Computed values

compound & space group & system & theory & remark & surface energy [J/m²] & measured \\
\hline
NbFeIrAl & F-43m & (110) surface, 8.6 Å film & r²SCAN+rVV10 & doubtful: it includes the strain energy of another functional's geometry & 2.5 & - \\
intermetallic Pt$_4$Cu$_3$ & I4/mmm, #139 & (100) surface plane, film thickness 4.1 Å & SevenNet-l3i5 (machine-learned potential) & - & 2.0 & - \\
Fe (iron) & Fm-3m, #225 & (001) surface plane, film thickness 10.2 Å & DFT (LDA) & doubtful: it includes the strain energy of another functional's geometry & 4.3 & Fe (Im-3m): mean surface energy = 2.1 J/m² (generally measured just below the melting point) \\
La$_3$Bi$_2$Te (lanthanum bismuth telluride) & Immm, #71 & (001) surface plane, film thickness 13.8 Å & DFT (LDA) & doubtful: it includes the strain energy of another functional's geometry & 1.1 & - \\
intermetallic BaMg$_2$Bi$_2$ & I4/mmm, #139 & (101) surface plane, film thickness 13.2 Å & HISS & doubtful: it includes the strain energy of another functional's geometry & 0.5 & - \\
intermetallic CoPt$_2$ & I4/mmm, #139 & (100) surface plane, film thickness 4.0 Å & DFT-PBEsol & - & 2.5 & - \\
Ag3Sn & I4/mmm & (100) surface, 8.4 Å film & DFT-HSE06 & doubtful: it includes the strain energy of another functional's geometry & 0.8 & - \\
intermetallic Pd$_7$Au$_3$ & C2/m, #12 & (100) surface plane, film thickness 14.0 Å & DFT-r2SCAN & - & 1.6 & - \\
MgGa3 & Pm-3m & (111) surface, 11.9 Å film & WC & doubtful: it includes the strain energy of another functional's geometry & 0.6 & - \\
RbAuC$_2$ (rubidium gold carbide) & P4/mmm, #123 & (110) surface plane, film thickness 6.3 Å & DFT-HSE06 & - & 0.1 & - \\
LiCaGaF$_6$ (lithium calcium gallium fluoride) & P312, #149 & (11-20) surface plane, film thickness 7.6 Å & PBEsol+D3(BJ) & doubtful: it includes the strain energy of another functional's geometry & 0.9 & - \\
Ca$_3$WN$_3$ (calcium tungsten nitride) & P6$_3$/m, #176 & (0001) surface plane, film thickness 10.0 Å & DFT-PBEsol & doubtful: the reference from which the result counts may be unsound & 0.7 & - \\
LaScP (lanthanum scandium phosphide) & I4/mmm, #139 & (100) surface plane, film thickness 8.3 Å & DFT-r2SCAN & - & 1.1 & - \\
intermetallic Au$_3$In & Pmmn, #59 & (001) surface plane, film thickness 15.4 Å & DFT-PBEsol & - & 0.7 & - \\
PtTe (platinum telluride) & P4$_2$/mmc, #131 & (101) surface plane, film thickness 3.4 Å & PET-OMAD-S (machine-learned potential) & - & 0.7 & - \\
intermetallic Ce$_2$In & P6$_3$/mmc, #194 & (11-20) surface plane, film thickness 10.7 Å & SevenNet-l3i5 (machine-learned potential) & - & 0.3 & - \\
Be$_2$Zn$_3$Se$_5$ (beryllium zinc selenide) & R3m, #160 & (11-20) surface plane, film thickness 5.8 Å & MACE-MPA-0 (machine-learned potential) & - & 0.3 & - \\
intermetallic PtAg$_2$Cu$_3$ & R3m, #160 & (11-20) surface plane, film thickness 4.1 Å & EAM (force field) & - & 1.7 & - \\
MgSeO4 & I-4 & (100) surface, 10.8 Å film & N12-SX & doubtful: it includes the strain energy of another functional's geometry & 0.4 & - \\
Sr3V2O8 & C2 & (100) surface, 13.1 Å film & DFT-PBEsol & - & 0.7 & - \\
Ti4Ru5Sn & P4/mmm & (110) surface, 4.3 Å film & PET-OMat-S (machine-learned potential) & - & 2.0 & - \\
intermetallic Co$_3$Zn & P4/mmm, #123 & (110) surface plane, film thickness 7.1 Å & SOGGA & - & 2.6 & - \\
intermetallic Mn$_4$RhCo$_3$ & I4/mmm, #139 & (100) surface plane, film thickness 4.0 Å & PET-OMat-S (machine-learned potential) & - & 2.3 & - \\
YCu2Zn & Pnma & (100) surface, 6.8 Å film & DFT (LDA) & doubtful: it includes the strain energy of another functional's geometry & 2.0 & - \\
La2YNi & Pnma & (110) surface, 8.6 Å film & DFT (LDA) & doubtful: it includes the strain energy of another functional's geometry & 1.1 & - \\
intermetallic TiNbMo$_4$Ru$_2$ & R-3m, #166 & (11-20) surface plane, film thickness 8.8 Å & DFT-HSE06 & doubtful: it includes the strain energy of another functional's geometry & 2.6 & - \\
intermetallic WPd$_{12}$ & Im-3, #204 & (001) surface plane, film thickness 11.0 Å & rev-vdW-DF2 & doubtful: it includes the strain energy of another functional's geometry & 2.0 & - \\
intermetallic Ta$_8$Co & I4/mmm, #139 & (110) surface plane, film thickness 13.5 Å & HISS & doubtful: it includes the strain energy of another functional's geometry & 2.9 & - \\
TaGeSb & P4/nmm, #129 & (100) surface plane, film thickness 11.1 Å & PET-OMAD-S (machine-learned potential) & - & 1.6 & - \\
Cs$_2$TeCl$_4$Br$_2$ & I4/mmm, #139 & (100) surface plane, film thickness 3.8 Å & HSEsol & doubtful: it includes the strain energy of another functional's geometry & 0.1 & - \\
intermetallic Fe$_7$Ni$_3$ & C2/m, #12 & (100) surface plane, film thickness 6.3 Å & EAM (force field) & - & 1.8 & - \\
Cs3AgF4 & Immm & (100) surface, 6.0 Å film & r²SCAN+rVV10 & - & 0.5 & - \\